rev-vdW-DF2 gives H2O(ads) on (CH3)3CN-precovered Mo(321) with a (CH3)3CN areal density of 3.0 × 10^14 cm⁻² (lateral cell area: 1.67 nm²) (remark: this method missed its lab check on clean surfaces; the layer rearranges into a lower form than its reference; the search may have missed a lower arrangement of the layer; the clean surface's cell may differ in width) a change in adsorption energy relative to the clean surface (positive = weaker binding) of 0.08 eV.
HSE06 on r²SCAN geometries gives an O atom (bonded to 3 Ga at 1.88 to 1.92 Å) in amorphous In-Ga-O with In:Ga = 1:2 (defect-free, melt-quenched sample 5) (remark: such values missed their lab check; a learned potential made the glass) a nuclear quadrupole coupling constant C_Q of ¹⁷O of 7.25 MHz.